Computed values

SiO2 (amorphous, Si-CH3 coverage 4.1 nm⁻²), C atom (in C2H4; bonded to 2 H and C, and to Si of the surface) of reacted C2H4 (turned into C3H7 (with CH3 from the slab, on Si)), 0.69 nm⁻² coverage by r²SCAN ΔSCF on r²SCAN+rVV10 geometries (remark: its lab check passed, but had no case like this; one small patch, and a learned potential made the glass; other products may be lower) → binding energy E_b of the carbon 1s level with respect to the vacuum level of the surface without adsorbates (calibrated to one measured line) 289.35 eV